Computed values

amorphous Al2O3 with 7.2 OH per nm², reacted CO2 (turned into CHO3 (with OH from the slab, on Al)), coverage 0.90 per nm² by r²SCAN on r²SCAN+rVV10 geometries (remark: one small patch, and a learned potential made the glass; the surface is metastable, as it has a lower form; other products may be lower) => change in vacuum level on adsorption (after minus before) 0.03 eV
α-cristobalite SiO2(101) slab with single (Q3) silanols at a coverage of 4.9 nm⁻², adsorbed product of the step O-Hf(OMe)3* → O-HfH(OMe)2* + H2C=O (earlier: Hf(OMe)4 monomer binds at O-H and loses OMe as MeOH), coverage 0.61 × 10¹⁴ cm⁻² by r²SCAN on r²SCAN+rVV10 geometries (remark: the product may have lower forms) => change in vacuum level on adsorption (after minus before) -0.08 eV
Si(100)-(2×1):H,OH with one of each on every dimer and all OH along the same edge of the row, intact adsorbed Hf(OMe)4, coverage 0.85 × 10¹⁴ cm⁻² by r²SCAN on r²SCAN+rVV10 geometries => change in vacuum level on adsorption (after minus before) -0.40 eV
bare (0001) β-Si3N4, intact adsorbed PH3, coverage 0.67 × 10¹⁴ cm⁻² by r²SCAN on r²SCAN+rVV10 geometries (remark: the surface is metastable, as it has a lower form; at best metastable, as a reacted form is lower) => change in vacuum level on adsorption (after minus before) -0.69 eV
OH-terminated m-HfO2(-111) (terminal OH: 2.3 nm⁻², bridging OH: 2.3 nm⁻²), intact adsorbed BuPO3H2, coverage 0.76 × 10¹⁴ cm⁻² by r²SCAN on r²SCAN+rVV10 geometries (remark: at best metastable, as a reacted form is lower) => change in vacuum level on adsorption (after minus before) -0.23 eV
bare m-ZrO2(-111) surface, reacted XeF2 (split into Xe (on Zr) and 2 × F (on Zr)), coverage 0.75 × 10¹⁴ cm⁻² by r²SCAN on r²SCAN+rVV10 geometries (remark: other products may be lower) => change in vacuum level on adsorption (after minus before) 0.38 eV
clean (100) surface of germanium with p(2×2) ordering of buckled dimers, reacted F2 (split into 2 × F (on Ge)), coverage 0.78 × 10¹⁴ cm⁻² by r²SCAN on r²SCAN+rVV10 geometries (remark: other products may be lower) => change in vacuum level on adsorption (after minus before) 0.59 eV
a-InGaZnO4 (6.9 OH/nm²), adsorbed product of the step O-H* + TiCl4 → O-TiCl3* + HCl, coverage 0.86 × 10¹⁴ cm⁻² by r²SCAN on r²SCAN+rVV10 geometries (remark: one small patch, and a learned potential made the glass; the surface is metastable, as it has a lower form; the product may have lower forms) => change in vacuum level on adsorption (after minus before) 0.72 eV